compound & space group & system & functional & lowest optical phonon at the zone centre (negative if imaginary) [cm⁻¹] \\
\hline
CuLa2Pt & Amm2, no. 38 & (100) biaxial strain, ε = -3.6% & HSE06 & 66.77 \\